First-principles data

crystal  system  method  remark  result
the reaction HCOOH* → CHOH* + O* on Ru(0001) precovered with 5.9 O per nm²  1.02 nm² cell  RPBE//rev-vdW-DF2  the barrier may be too high, as the path starts above the reactants' lowest state  activation barrier from the adsorbed reactant 1.50 eV; reverse activation barrier from the separately adsorbed products 0.80 eV; energy of the transition state less that on the clean surface, both relative to the gas 0.53 eV
reaction Rh(C2H4)2(acac)* → Rh(C2H4)2* + acac* on Rh(111) precovered with 6.4 CH3 per nm²  1.57 nm² cell, acac: acetylacetonate  r2SCAN+rVV10//rev-vdW-DF2  the same calculation in rev-vdW-DF2 missed its lab check on clean surfaces' barriers; the barrier may be too high, as the path starts above the reactants' lowest state; the saddle is mainly another motion than the bond's breaking; the slab's lower magnetic state isn't used  activation barrier from the adsorbed reactant 1.41 eV; energy of the transition state relative to the gas-phase reactant 0.37 eV
the reaction CH2CO* → CH2C* + O* on Ni/Si-terminated NiSi(010) (axes b < a < c)  -  optB88-vdW//rev-vdW-DF2  the same calculation in rev-vdW-DF2 missed its lab check  activation barrier from the adsorbed reactant 1.46 eV; energy of the transition state relative to the gas-phase reactant -1.06 eV
the reaction AlCpI2* → AlI2* + (Cp)* on Al-terminated Ni2Al3(10-11)  -  optB88-vdW//rev-vdW-DF2  the same calculation in rev-vdW-DF2 missed its lab check; an adsorbate's ring lies on the surface, and has nearly left its metal  activation barrier from the adsorbed reactant 0.62 eV